We ran harmonic transition-state theory on rev-vdW-DF2 on dissociation of adsorbed Co(NO) into Co* and NO* on Co(0001) (remark: this method missed its lab check on barriers) and found that its log10 of the reverse rate coefficient in s⁻¹ per surface site at 300 °C, for unit coverages of the reacting species is 10.2. When a surface Zn atom (bonded to 3 O, and to Cl of the adsorbate; 0.8 Å below the adsorbate-free surface's top heavy atom) beside intact adsorbed AlMe2Cl on amorphous InGaZnO₄ with 6.9 OH groups/nm² (at a coverage of 0.86/nm²) is calculated with PBEsol ΔSCF on r²SCAN+rVV10 geometries (remark: its lab check passed, but had no case like this; one small patch, and a learned potential made the glass; the surface is metastable, as it has a lower form; a bond of the surface opens), the binding energy offset of the zinc 2p3/2 photoemission peak from the substrate's own peak is 0.66 eV. When the gas-phase dissociation MoCl(CO)⁺ → Mo(CO) + Cl⁺ is calculated with ωB97M-V//ωB97X-D3(BJ) (remark: not checked against measurements), the ΔE_diss(0 K) is 9.96 eV. When the reaction P-O + HF → P-F + H-O of one molecule with one P-O bond in borophosphosilicate glass with three B and two P to 14 Si (modelled as Si28B6P4O75) (at one 1.56 Å bond picked for a low transition state, with the attacked P bonded to 4 O, and the leaving O to 1 P and 1 Si at an angle of 147° to the bond) is calculated with r²SCAN+rVV10 (remark: the glass is a bond-switching model; the highest of 3 saddles; the H passes by way of another atom; a higher saddle may lie on the way), the theoretical Eg(Γ) at the transition state is 5.60 eV. When an ordered monolayer of the sulfonic acid C4H10O3S (R-SO3H → RSO3* + ½ H2, R = butyl) on clean Cu(111) single-crystal surface (1-molecule cell, 4.55 molecules/nm²) is calculated with rev-vdW-DF2 (remark: this kind of calculation missed its lab check), the height of the monolayer's topmost atom above that of the uncoated surface, excluding hydrogen atoms is 7.2 Å. We ran PBE0-D3(BJ) on r²SCAN+rVV10 geometries on one Ar atom in amorphous SiO2 (at one cell's lowest site, centred 3.56 Å from the nearest atom of the undisturbed glass, closest contact Ar to O 3.56 Å) (remark: not checked against measurements; a learned potential made the glass) and found that its energy of solution from the gas phase (negative if energetically favourable) is -0.28 eV. We ran r²SCAN+rVV10 on t-Hf₀.₇₅Zr₀.₂₅O₂:La (P42/nmc) with 6.25% La on the cation sublattice and 1.56% charge-compensating V_O on the O sublattice (stress-free, Hf₂₃Zr₇La₂O₆₃ SQS supercell, one configuration) (remark: the tetragonal cell is distorted, and is tetragonal only on average; the atoms moved further after the cell was relaxed, which leaves some stress) and found that its ECN of O is 3.3 and its mean O bond length is 2.148 Å. We ran HSE06 hybrid DFT on tetragonal (P42/nmc) HfO2 with Ce on 9.38% of the cation sites (stress-free, one quasi-random Hf29Ce3O64 cell) (remark: the same calculation in r2SCAN+rVV10 missed its lab check; functionals disagree widely) and found that its ⟨ε^S⟩, static relative permittivity is 70.2, its ε_min^S (static, smallest principal value) is 19.5, its ε2^S (static, ε1^S ≤ ε2^S ≤ ε3^S, principal values) is 90.1 and its highest principal static k value at fixed strain is 101.1.